DFT (r2SCAN) gives amorphous indium titanium oxide (In:Ti = 5:1 in atomic ratio) with interstitial hydrogen (two H–In bonds (1.86 Å, 2.11 Å), first O neighbour of H at 2.55 Å, defect in the -1 charge state) (remark: a learned potential made the glass; this method's wavenumbers just missed their lab check) a highest-frequency H vibrational mode (harmonic) of 1375 cm^-1 and a Bader net charge on hydrogen of -0.46 e.

DFT (r2SCAN) gives amorphous indium gallium oxide (In:Ga = 3:1 in atomic ratio) with interstitial hydrogen (Ga–H configuration (1.60 Å), 2.34 Å between H and the closest O, charge state q = -1) (remark: a learned potential made the glass; this method's wavenumbers just missed their lab check) a highest-frequency H vibrational mode (harmonic) of 1786 cm^-1.

DFT (r2SCAN) predicts that amorphous indium antimony oxide (In:Sb = 5:1 in atomic ratio) with interstitial hydrogen (Q = -1, H coordination: 1 × Sb at 1.80 Å, 2 × In at 2.31, 2.41 Å, H to nearest O: 2.33 Å) (remark: a learned potential made the glass; this method's wavenumbers just missed their lab check) has a highest-frequency H vibrational mode (harmonic) of 1563 cm^-1 and a Bader net charge on hydrogen of -0.45 e.

DFT (r2SCAN) predicts that H_i in a-In-Hf-Zn-O (In:Hf:Zn = 3:1:2) (two H–Zn bonds (1.70 Å, 1.74 Å), first O neighbour of H at 2.59 Å, defect in the -1 charge state) (remark: a learned potential made the glass; this method's wavenumbers just missed their lab check) has a highest-frequency H vibrational mode (harmonic) of 1423 cm^-1 and a Bader net charge on hydrogen of -0.48 e.

DFT (r2SCAN) gives an O vacancy capturing one H in amorphous Ga-Sn-O (Ga:Sn = 1:1) (total charge +1, r(H–Ga) = 1.66 Å, r(H–Sn) = 2.24 Å, r(H···O) = 2.42 Å to the nearest O) (remark: a learned potential made the glass; this method's wavenumbers just missed their lab check) a highest-frequency H vibrational mode (harmonic) of 1559 cm^-1 and a Bader net charge on hydrogen of -0.46 e.

DFT (r2SCAN) predicts that an O vacancy capturing one H in amorphous Sn-Zn-O (Sn:Zn = 1:1) (Sn–H configuration (1.69 Å), 2.27 Å between H and the closest O, charge state q = +1) (remark: a learned potential made the glass; this method's wavenumbers just missed their lab check) has a highest-frequency H vibrational mode (harmonic) of 1978 cm^-1 and a Bader net charge on hydrogen of -0.32 e.

DFT (r2SCAN) gives H_i in a-In-Sn-Zn-O (In:Sn:Zn = 1:1:1) (charge -1, with H bonded to Sn at 1.74 Å, Zn at 1.94 Å, In at 2.21 Å, and 2.21 Å from the nearest O) (remark: a learned potential made the glass; this method's wavenumbers just missed their lab check) a highest-frequency H vibrational mode (harmonic) of 1791 cm^-1 and a Bader net charge on hydrogen of -0.44 e.

DFT (r2SCAN) predicts that an O-vacancy-bound H (one per vacancy) in a-In₂O₃ with 150 atoms per cell (two H–In bonds (1.92 Å, 1.95 Å), first O neighbour of H at 2.79 Å, defect in the +1 charge state) (remark: a learned potential made the glass; this method's wavenumbers just missed their lab check) has a highest-frequency H vibrational mode (harmonic) of 1367 cm^-1 and a Bader net charge on hydrogen of -0.46 e.

DFT (r2SCAN) predicts that amorphous indium aluminum oxide (In:Al = 2:1 in atomic ratio) with interstitial hydrogen (two H–In bonds (1.76 Å, 1.96 Å), first O neighbour of H at 2.27 Å, defect in the -1 charge state) (remark: a learned potential made the glass; this method's wavenumbers just missed their lab check) has a highest-frequency H vibrational mode (harmonic) of 1764 cm^-1 and a Bader net charge on hydrogen of -0.40 e.

DFT (r2SCAN) gives H_i in a-Ga-Sn-Zn-O (Ga:Sn:Zn = 1:2:4) (total charge -1, r(H–Ga) = 1.67 Å, r(H–Zn) = 1.73 Å, r(H···O) = 2.42 Å to the nearest O) (remark: a learned potential made the glass; this method's wavenumbers just missed their lab check) a highest-frequency H vibrational mode (harmonic) of 1570 cm^-1 and a Bader net charge on hydrogen of -0.45 e.

DFT (r2SCAN) predicts that H_i in a-In-Ga-Sn-O (In:Ga:Sn = 1:1:1) (Sn–H configuration (1.81 Å), 2.54 Å between H and the closest O, charge state q = -1) (remark: a learned potential made the glass; this method's wavenumbers just missed their lab check) has a highest-frequency H vibrational mode (harmonic) of 1507 cm^-1 and a Bader net charge on hydrogen of -0.45 e.

DFT (r2SCAN) predicts that H_i in a-In-Al-Zn-O (In:Al:Zn = 3:1:2) (two H–In bonds (1.80 Å, 2.13 Å), first O neighbour of H at 2.46 Å, defect in the -1 charge state) (remark: a learned potential made the glass; this method's wavenumbers just missed their lab check) has a highest-frequency H vibrational mode (harmonic) of 1490 cm^-1 and a Bader net charge on hydrogen of -0.43 e.